r2SCAN gives Ag2S2Sr (I4_1/amd) (under uniaxial strain of +2% in the [110] direction, other dimensions fixed) a theoretical minimum vertical band gap of 2.482 eV.

PBEsol gives CaMg2SbAs (P3m1) an E_f of -0.81 eV atom⁻¹.

PET-MAD-S 1.6 (machine-learned potential) predicts that Cd4GeS5 (I4/mmm) has a minimum optical phonon frequency ω_min at the Γ point (imaginary modes negative) of -159.5 1/cm.

HSE06 predicts that AgGa2HgLa (F222) has a theoretical band gap of 0.00 eV.

r2SCAN gives Cs2PbZn2Se4 (C2/m) an E_f of -1.03 eV atom⁻¹.

r2SCAN-L predicts that ordered Ba0.5Ca0.5S (R-3m) has a volume of 27.4 Å3/atom.

HSE06 gives CoMg2O3 (P-3m1) a theoretical band gap of 3.91 eV.

As measured, unstrained PbSe (cubic, Fm-3m) has a band gap of 0.27 eV (300 K). TASK gives clausthalite (lead monoselenide) (biaxially strained by +1% in the (110) plane) a theoretical band gap of 1.31 eV.

PBEsol gives Na2InGaS4 (I-42m) an electron effective mass of 0.23 m_0.

WC predicts that AsMnRu2 (Fm-3m) has a net magnetic moment μ of 0.98 μB per atom.

PET-OMat-S (machine-learned potential) gives N3Ta2V (P-62c) (remark: without LO-TO splitting) an ω_max(Γ) of 723 1/cm.

r2SCAN gives AlLa2Pb (Amm2) a volume of 31.8 Å3/atom.